Computed values

We ran r2SCAN+U on tetragonal KCoO₂ (P4/nmm) and found that its mean phonon frequency (K) is 142 cm-1, its mean phonon frequency (Co) is 261 cm-1 and its mean phonon frequency (O) is 390 cm-1.

When holes in trigonal ZnHfN₂ (P3m1) is calculated with r2SCAN + SOC, the Seebeck coefficient at 300 K (doping 1e+18 per cm³) is 472 μV/K, the Seebeck coefficient at 300 K (doping 1e+19 per cm³) is 284 μV/K, the Seebeck coefficient at 300 K (doping 1e+20 per cm³) is 139 μV/K and the Seebeck coefficient at 300 K (doping 1e+21 per cm³) is 47 μV/K.

When holes in orthorhombic LiSr₂Ge₃ (Fmmm) is calculated with HSE06 + SOC, the Seebeck coefficient at 300 K (doping 1e+18 per cm³) is -4 μV/K, the Seebeck coefficient at 300 K (doping 1e+19 per cm³) is -4 μV/K, the Seebeck coefficient at 300 K (doping 1e+20 per cm³) is -3 μV/K and the Seebeck coefficient at 300 K (doping 1e+21 per cm³) is 4 μV/K.

When cubic TiV₂O₄ (Fd3̄m) (at a temperature of 600 K) is calculated with r2SCAN+U, the frequency below which heat is carried in 100 nm grains (50%) is 117 cm-1 and the frequency below which heat is carried in 100 nm grains (90%) is 267 cm-1.

We ran r2SCAN on w-BAs and found that its largest longitudinal e is 0.36 C/m², its largest longitudinal d is 1.0 pC/N, its largest shear d is 1.3 pC/N, its size of hydrostatic d is 0.0 pC/N, its largest longitudinal g is 11.3 mV m/N and its largest thickness coupling k2 is 0.4 %.

When orthorhombic MgScInS₄ (Imma) (at a temperature of 600 K) is calculated with r2SCAN, the lattice thermal conductivity (a) is 4.2 W/(m K), the lattice thermal conductivity (b) is 4.2 W/(m K) and the lattice thermal conductivity (c) is 4.0 W/(m K).

When AgZnInF6 (P-31c) is calculated with r2SCAN, the rms displacement at 298 K (F, c) is 0.164 Å and the rms displacement at 298 K (F, perpendicular to c) is 0.144 Å.

We ran r2SCAN on MoCr2Si6 (C222) (at 600 K) and found that its lattice thermal conductivity within one 100 nm grain (a) is 6.4 W/(m K), its lattice thermal conductivity within one 100 nm grain (b) is 6.7 W/(m K) and its lattice thermal conductivity within one 100 nm grain (c) is 8.2 W/(m K).

We ran r2SCAN on AgSi2BO6 (C2/c) and found that its calculated least direct gap is 3.49 eV.

When holes in SnGe3S4 (Pm) is calculated with HSE06 + SOC, the Seebeck coefficient at 300 K (doping 1e+18 per cm³) is 561 μV/K, the Seebeck coefficient at 300 K (doping 1e+19 per cm³) is 365 μV/K, the Seebeck coefficient at 300 K (doping 1e+20 per cm³) is 184 μV/K and the Seebeck coefficient at 300 K (doping 1e+21 per cm³) is 62 μV/K.

When BaCaFe4O8 (P-31m) is calculated with r2SCAN+U, the percent change of axes for 1 percent of volume (a) is 0.26 and the percent change of axes for 1 percent of volume (c) is 0.48.

We ran r2SCAN on rhombohedral Y₆PtO₁₂ (R3̄) (at a temperature of 300 K) and found that its lattice thermal conductivity (a) is 3.9 W/(m K), its lattice thermal conductivity (b) is 3.9 W/(m K) and its lattice thermal conductivity (c) is 4.6 W/(m K).

We ran r2SCAN on TaRu7 (P-6m2) and found that its plasma energy (a) is 5.3 eV and its plasma energy (c) is 6.9 eV.

We ran r2SCAN on orthorhombic Sc₃AlO₆ (Cmc2₁) and found that its rms displacement at 298 K (Sc, a) is 0.064 Å, its rms displacement at 298 K (Sc, b) is 0.069 Å, its rms displacement at 298 K (Sc, c) is 0.063 Å, its rms displacement at 298 K (Al, a) is 0.072 Å, its rms displacement at 298 K (Al, b) is 0.064 Å and its rms displacement at 298 K (Al, c) is 0.055 Å.

When reznitskyite (CaMgVO₄F) is calculated with r2SCAN, the electronic permittivity is 3.17, the ionic permittivity is 8.52, the refractive index is 1.78, the birefringence is 0.056, the reflectance below the gap is 0.079 and the electronic polarisability is 9.89 Å³ per formula unit.

When monoclinic CuSeO₄ (P2₁/m) is calculated with r2SCAN, the highest phonon frequency is 942 cm-1, the highest longitudinal phonon frequency at gamma is 942 cm-1, the mean phonon frequency is 387 cm-1, the Debye temperature of the mean phonon frequency is 743 K, the widest phonon gap is 140 cm-1 and the zero point energy is 72.1 meV/atom.

We ran r2SCAN + SOC on monoclinic ScSeS (C2/m) (remark: The undoped crystal's own electrons and holes change the coefficient by 10 μV/K or more up to 10¹⁹ per cm³ at 600 K and up to 10²⁰ at 900 K, and the second set's often at heavier doping and lower temperature too. Those values hang on the gap, and on giving electrons and holes the same relaxation time. r2SCAN usually makes a gap too narrow. HSE06 gives these bands a gap of 0.89 eV) and found that its undoped conductivity over relaxation time (best conducting, 300 K) is 0.0034 ×10¹⁸ per Ω m s, its undoped conductivity over relaxation time (best conducting, 600 K) is 0.37 ×10¹⁸ per Ω m s, its undoped conductivity over relaxation time (best conducting, 900 K) is 2.5 ×10¹⁸ per Ω m s, its undoped conductivity over relaxation time (second, 300 K) is 0.0033 ×10¹⁸ per Ω m s, its undoped conductivity over relaxation time (second, 600 K) is 0.25 ×10¹⁸ per Ω m s and its undoped conductivity over relaxation time (second, 900 K) is 1.3 ×10¹⁸ per Ω m s.

When trigonal LaZrSbO₆ (P312) is calculated with r2SCAN, the rms displacement along one axis at 0 K (La) is 0.036 Å, the rms displacement along one axis at 0 K (Zr) is 0.035 Å, the rms displacement along one axis at 0 K (Sb) is 0.031 Å and the rms displacement along one axis at 0 K (O) is 0.057 Å.

When monoclinic SiPN₃ (P2₁) is calculated with r2SCAN, the refractive indices for light polarised (at θ = 89° from z and φ = 180° from x) is 1.929, the refractive indices for light polarised (along b) is 1.973 and the refractive indices for light polarised (at θ = 1° from z and φ = 0° from x) is 2.048.

We ran r2SCAN and r2SCAN+rVV10 on Mg4Te3S (Pmm2) and found that its static permittivity is 7.

We ran r2SCAN+rVV10 and r2SCAN on tetragonal AgCd₂GaTe₄ (I4̄2m) and found that its elastic constant (C11) is 58.5 GPa, its elastic constant (C12) is 39.0 GPa, its elastic constant (C13) is 39.8 GPa, its elastic constant (C33) is 56.7 GPa, its elastic constant (C44) is 21.0 GPa and its elastic constant (C66) is 21.3 GPa.

When Co2P2O7 (P-1) is calculated with PBEsol+U, the static permittivity is 10.

We ran r2SCAN on orthorhombic NbMoNi₆ (Pmm2) and found that its superconducting temperature at other mu star (0.10) is 0.00 K and its superconducting temperature at other mu star (0.16) is 0.00 K.

We ran r2SCAN+U on cubic MnSc₂O₄ (Fd3̄m) (at a temperature of 600 K) and found that its frequency below which heat is carried in 100 nm grains (50%) is 95 cm-1 and its frequency below which heat is carried in 100 nm grains (90%) is 251 cm-1.